Relaxed structures from a DFT study of Al at the Σ3 (111)[1-10] symmetric tilt grain boundary in bcc W

They can include metastable forms and reference structures, such as a clean host or a free molecule. Learned potentials proposed many of the starting structures, and made any amorphous part.

A slab (AlW119), relaxed in r2SCAN with the first 20 atoms held:
120
Lattice="8.9633 0 0 4.4816 7.7624 0 0 0 39.32" pbc="T T F"
W 2.237 1.299 18.134
W 6.719 1.299 18.134
W 4.478 5.181 18.134
W 8.96 5.181 18.134
W 4.478 2.593 18.867
W 8.96 2.593 18.867
W 6.719 6.474 18.867
W 11.2 6.474 18.867
W 4.478 0.006 20.116
W 8.959 0.006 20.116
W 6.719 3.887 20.116
W 11.2 3.887 20.116
W 4.478 2.593 21.348
W 8.96 2.593 21.348
W 6.719 6.474 21.348
W 11.2 6.474 21.348
W 2.237 1.299 22.105
W 6.719 1.299 22.105
W 4.478 5.181 22.105
W 8.96 5.181 22.105
Al 6.721 6.485 5.541
W 4.514 0.033 6.445
W 8.928 0.033 6.445
W 6.721 3.858 6.445
W 11.203 3.896 6.445
W 2.24 1.27 7.162
W 6.721 1.31 7.223
W 4.514 5.21 7.163
W 8.928 5.21 7.163
W 4.466 2.609 7.92
W 8.976 2.609 7.92
W 11.203 6.467 7.923
W 6.721 6.484 8.154
W 11.203 3.897 8.94
W 4.485 0.018 8.972
W 8.957 0.018 8.972
W 6.721 3.891 8.972
W 2.239 1.326 9.869
W 6.721 1.309 9.865
W 4.465 5.18 9.869
W 8.977 5.18 9.869
W 4.478 2.604 10.791
W 8.963 2.604 10.791
W 6.721 6.484 10.821
W 11.202 6.483 10.791
W 4.48 0.015 11.714
W 8.961 0.015 11.714
W 6.72 3.895 11.715
W 11.202 3.897 11.715
W 2.239 1.307 12.632
W 6.72 1.306 12.64
W 4.478 5.187 12.632
W 8.962 5.187 12.632
W 4.479 2.598 13.534
W 8.96 2.598 13.534
W 6.72 6.481 13.544
W 11.202 6.482 13.534
W 4.479 0.009 14.463
W 8.961 0.009 14.463
W 6.72 3.891 14.462
W 11.201 3.891 14.459
W 2.238 1.305 15.373
W 6.72 1.303 15.37
W 4.478 5.183 15.372
W 8.962 5.183 15.372
W 4.479 2.596 16.26
W 8.96 2.596 16.26
W 6.72 6.476 16.261
W 11.201 6.478 16.26
W 4.479 0.008 17.221
W 8.96 0.007 17.221
W 6.719 3.888 17.22
W 11.201 3.889 17.223
W 4.477 0.006 23.008
W 8.96 0.006 23.008
W 6.719 3.886 23.011
W 11.2 3.886 23.007
W 4.479 2.594 23.968
W 8.959 2.594 23.968
W 6.719 6.472 23.968
W 11.2 6.473 23.969
W 2.237 1.298 24.85
W 6.719 1.295 24.849
W 4.475 5.182 24.848
W 8.962 5.182 24.848
W 4.471 0.008 25.763
W 8.966 0.008 25.763
W 6.719 3.885 25.76
W 11.2 3.877 25.764
W 4.478 2.594 26.68
W 8.959 2.594 26.68
W 6.718 6.472 26.68
W 11.2 6.473 26.686
W 2.237 1.299 27.628
W 6.718 1.302 27.584
W 4.48 5.179 27.583
W 8.957 5.179 27.583
W 0.007 0.013 28.526
W 4.466 0.013 28.526
W 2.237 3.873 28.527
W 6.718 3.886 28.518
W 4.476 2.591 29.447
W 8.961 2.591 29.447
W 6.718 6.476 29.446
W 11.2 6.474 29.416
W 6.718 1.275 30.327
W 4.458 5.19 30.326
W 8.979 5.19 30.326
W 2.237 1.298 30.489
W 4.477 0.005 31.293
W 8.959 0.005 31.293
W 6.718 3.883 31.273
W 11.2 3.886 31.293
W 4.519 2.613 32.046
W 8.918 2.613 32.046
W 6.718 6.425 32.045
W 11.2 6.472 32.083
W 6.718 1.252 32.823
W 4.442 5.201 32.82
W 8.995 5.201 32.82
